DFT results

r2SCAN+rVV10 run on CuInGa4Se8 [P-42m], (103) surface, ending in half a plane of CuIn over 2 Se finished: surface formation energy = 0.7 J m⁻²
r²SCAN run on tetragonal YNiBC [P4/nmm], (101) facet, top layer Y, then Ni finished: surface formation energy = 2.4 J m⁻²
r²SCAN run on monoclinic Ta2V2C3 [C2/m], (31-1) facet, top layer V, then Ta2C3 finished: surface formation energy = 2.1 J m⁻²
r²SCAN run on orthorhombic Zr3N4 [Pnma], (100) facet, top layer ZrN, then N finished: surface formation energy = 1.8 J m⁻²